First-principles data

Q: What does HSE06 with spin–orbit coupling give for hole carriers in bismuth telluride iodide (P3m1)?
A: The Seebeck coefficient S at T = 300 K and doping concentration 1e+18 cm⁻³ is 397 uV/K, the Seebeck coefficient S at T = 300 K and doping concentration 1e+19 cm⁻³ is 205 uV/K, the Seebeck coefficient S at T = 300 K and doping concentration 1e+20 cm⁻³ is 76 uV/K and the Seebeck coefficient S at T = 300 K and doping concentration 1e+21 cm⁻³ is 35 uV/K.